First-principles data

Q: What does DFT-LDA give for a bilayer of HfSSe (Se-Hf-S from the bottom) on GaSe in AbbA AcB stacking (sites lettered from the bottom, anions in capitals, strained to a common lattice) (remark: not checked against measurements)?
A: The relative stacking energy (AbbA BaC set to zero) is 52.05 meV per unit cell, the interlayer distance between facing atomic planes is 3.662 Å and the electrostatic potential difference (vacuum above minus vacuum below) is -73.9 mV.

Task: estimate the r2SCAN+rVV10 result for the reaction N(surface) + 3 HBr(g) → 3 Br(surface) + NH3(g) on rearranged, initially bare β-Si3N4(0001) with 4.0 N/nm² each replaced by 3 Br (1.50 nm² surface cell) (remark: not checked against measurements; a rebuilt layer, which a real surface needn't reach; its edge-sharing tetrahedra may be unusually reactive).
Answer: mean reaction energy between zero coverage and this coverage -3.23 eV and mean ΔE_rxn from 2.7 nm⁻² up to this coverage 0.38 eV